4H-silicon carbide was studied in DFT-PBE (remark: doubtful: it includes the strain energy of another functional's geometry), where its total-energy difference E − E_R3m equals -0.80 meV/atom.